Calculated properties

When cubic Al$_{4}$LaY [F-43m, No. 216] is calculated with DFT (LDA), the mean atomic volume is 20.4 Å^3/atom.